Computed values

Formula, Space group, Case, Method, Remark, Result
monoclinic ZrO2, -, "zirconium self-interstitial (Zr_i), charge +3, spin 1/2, about C1 symmetry, nucleus: O with 3 Zr at 2.01 to 2.10 Å, 4.0 Å from the atom with the most spin", r²SCAN on HSE06 geometries, in a test radical the isotropic part was over 25% off the all-electron value, isotropic ¹⁷O hyperfine coupling a -2.32 MHz; axial ¹⁷O hyperfine coupling b (A∥ = a + 2b) -2.79 MHz
alpha-quartz SiO2, -, "silicon self-interstitial (Si_i), charge +1, spin 1/2, about C1 symmetry, nucleus: O with 2 Si at 1.60 to 1.64 Å, 2.78 Å from the atom with the most spin", r²SCAN on HSE06 geometries, the state is in doubt; in a test radical the isotropic part was over 25% off the all-electron value, isotropic ¹⁷O hyperfine coupling a -38.8 MHz; axial ¹⁷O hyperfine coupling b (A∥ = a + 2b) -7.84 MHz
baddeleyite-type HfO2, -, "phosphorus atom occupying a hafnium lattice site (P_Hf), charge 0, spin 1/2, about C1 symmetry, nucleus: O with 1 P at 1.57 Å and 2 Hf at 2.22 to 2.26 Å, 1.57 Å from the atom with the most spin", DD-PBE0 on HSE06 geometries, this charge is never the stable one, isotropic ¹⁷O hyperfine coupling a -36.8 MHz; axial ¹⁷O hyperfine coupling b (A∥ = a + 2b) -16.7 MHz; quadrupole coupling eQVzz/h of ¹⁷O -5.70 MHz; net spin on the atom (in its Voronoi cell) 0.089 electrons
c-In2O3, -, "complex formed by a magnesium atom occupying an indium lattice site and a vacancy on the indium sublattice (Mg_In–V_In), charge 0, spin 1, on the In site with 6 O at a mean 2.18 Å and the In site with 6 O at a mean 2.19 Å, about C1 symmetry, nucleus: O with 1 O at 1.21 Å, 1.21 Å from the atom with the most spin", r²SCAN on HSE06 geometries, in a test radical the isotropic part was over 25% off the all-electron value, isotropic ¹⁷O hyperfine coupling a -57.6 MHz; axial ¹⁷O hyperfine coupling b (A∥ = a + 2b) 42.7 MHz
alpha-Al2O3, -, "magnesium atom occupying an aluminum lattice site (Mg_Al), charge +1, spin 1, about C1 symmetry, nucleus: O with 4 Al at 1.87 to 2.02 Å, 2.48 Å from the atom with the most spin", r²SCAN on HSE06 geometries, in a test radical the isotropic part was over 25% off the all-electron value, isotropic ¹⁷O hyperfine coupling a -12.3 MHz; axial ¹⁷O hyperfine coupling b (A∥ = a + 2b) -13.8 MHz
anatase TiO2, -, "germanium atom occupying a titanium lattice site (Ge_Ti), charge +1, spin 1/2, about Cs symmetry, nucleus: O with 3 Ti at 1.92 to 2.00 Å, 2.72 Å from the atom with the most spin, mean of 2 alike", PBEsol on HSE06 geometries, -, isotropic ¹⁷O hyperfine coupling a -6.25 MHz; axial ¹⁷O hyperfine coupling b (A∥ = a + 2b) -9.66 MHz; quadrupole coupling eQVzz/h of ¹⁷O -1.01 MHz; net spin on the atom (in its Voronoi cell) 0.062 electrons
monoclinic InGaZnO4, P2/m, "complex formed by a vacancy on the oxygen sublattice and a vacancy on the zinc sublattice (V_O–V_Zn), Ga and Zn ordered in rows, charge +1, spin 1/2, on the O site with 2 Ga and 2 Zn at a mean 1.99 Å, about C1 symmetry, nucleus: O with 1 Zn at 2.03 Å and 3 In at 2.13 to 2.17 Å, 2.73 Å from the atom with the most spin", PBEsol on HSE06 geometries, -, isotropic ¹⁷O hyperfine coupling a 0.64 MHz; axial ¹⁷O hyperfine coupling b (A∥ = a + 2b) -11.1 MHz; quadrupole coupling eQVzz/h of ¹⁷O -0.74 MHz; net spin on the atom (in its Voronoi cell) 0.066 electrons
orthorhombic Si2N2O, Cmc2_1, "iron atom occupying a silicon lattice site (Fe_Si), charge 0, spin 2, about C1 symmetry, nucleus: O with 1 Si at 1.62 Å and 1 Fe at 1.77 Å, 1.77 Å from the atom with the most spin", DD-PBE0 on HSE06 geometries, -, isotropic ¹⁷O hyperfine coupling a -13.5 MHz; axial ¹⁷O hyperfine coupling b (A∥ = a + 2b) 3.08 MHz; quadrupole coupling eQVzz/h of ¹⁷O -4.14 MHz; net spin on the atom (in its Voronoi cell) 0.137 electrons
wurtzite ZnO, -, "manganese atom occupying a zinc lattice site (Mn_Zn), charge +1, spin 2, about Cs symmetry, nucleus: O with 1 Mn at 1.90 Å and 3 Zn at 2.02 to 2.07 Å, 1.9 Å from the atom with the most spin", DD-PBE0 on HSE06 geometries, -, isotropic ¹⁷O hyperfine coupling a -5.94 MHz; axial ¹⁷O hyperfine coupling b (A∥ = a + 2b) 2.63 MHz; quadrupole coupling eQVzz/h of ¹⁷O -2.03 MHz; net spin on the atom (in its Voronoi cell) 0.045 electrons
MgO, Fm-3m, "B on Mg's site, charge 0, spin 1/2, about C3v symmetry, nucleus: O with 5 Mg at 1.96 to 2.06 Å, 2.76 Å from the atom with the most spin, mean of 3 alike", PBEsol on HSE06 geometries, -, isotropic ¹⁷O hyperfine coupling a -45.9 MHz; axial ¹⁷O hyperfine coupling b (A∥ = a + 2b) -4.16 MHz; quadrupole coupling eQVzz/h of ¹⁷O 1.26 MHz; net spin on the atom (in its Voronoi cell) 0.040 electrons
beta-Ga2O3, C2/m, "complex formed by an iron atom occupying a gallium lattice site and the hydrogen interstitial (Fe_Ga–H_i), charge +1, spin 5/2, on the Ga site with 6 O at a mean 2.00 Å, about Cs symmetry, nucleus: O with 1 H at 1.05 Å, 2 Ga at 1.93 Å and 1 Fe at 2.16 Å, 2.16 Å from the atom with the most spin", PBEsol on HSE06 geometries, -, isotropic ¹⁷O hyperfine coupling a -11.2 MHz; axial ¹⁷O hyperfine coupling b (A∥ = a + 2b) -2.19 MHz; quadrupole coupling eQVzz/h of ¹⁷O 1.89 MHz; net spin on the atom (in its Voronoi cell) 0.060 electrons
monoclinic HfZrO4, Pc, "copper atom occupying a hafnium lattice site (Cu_Hf), polar orthorhombic phase, Hf and Zr in alternate (001) planes, charge +1, spin 2, about C1 symmetry, nucleus: O with 1 Cu at 1.98 Å, 2 Zr at 2.14 to 2.34 Å and 1 Hf at 2.24 Å, 1.98 Å from the atom with the most spin", PBEsol on HSE06 geometries, "this charge is never the stable one; a lower, rearranged state exists; not a gapped ground state in this method", isotropic ¹⁷O hyperfine coupling a -10.8 MHz; axial ¹⁷O hyperfine coupling b (A∥ = a + 2b) -6.75 MHz; quadrupole coupling eQVzz/h of ¹⁷O -3.60 MHz; net spin on the atom (in its Voronoi cell) 0.171 electrons
tetragonal ZrSiO4, I4_1/amd, "nitrogen atom occupying an oxygen lattice site (N_O), charge 0, spin 1/2, about Cs symmetry, nucleus: O with 1 Si at 1.63 Å and 2 Zr at 2.13 to 2.29 Å, 2.86 Å from the atom with the most spin, mean of 2 alike", r²SCAN on HSE06 geometries, in a test radical the isotropic part was over 25% off the all-electron value, isotropic ¹⁷O hyperfine coupling a -2.88 MHz; axial ¹⁷O hyperfine coupling b (A∥ = a + 2b) -2.00 MHz
cubic Y2O3, -, "nitrogen atom occupying an oxygen lattice site (N_O), charge 0, spin 1/2, about C1 symmetry, nucleus: O with 4 Y at 2.22 to 2.34 Å, 4.6 Å from the atom with the most spin", r²SCAN on HSE06 geometries, in a test radical the isotropic part was over 25% off the all-electron value, isotropic ¹⁷O hyperfine coupling a -7.56 MHz; axial ¹⁷O hyperfine coupling b (A∥ = a + 2b) -3.38 MHz